Compound; Space group; System; Theory; Remark; Result
TiWSi; P4/nmm; on the lattice of TiVSi; PBEsol; without LO-TO splitting; highest phonon wavenumber at q = 0 (without LO–TO splitting) 432 cm⁻¹
hexagonal AgCuNb; P63/mmc, no. 194; -; MACE-MPA-0 (machine-learned potential); -; formation energy 0.18 eV atom⁻¹
cubic AuPtCaSr; F-43m, no. 216; -; PBEsol; -; formation energy -0.71 eV atom⁻¹
orthorhombic ordered K0.75Rb0.25I; Cmmm, no. 65; -; LDA; -; computed min. direct gap 3.547 eV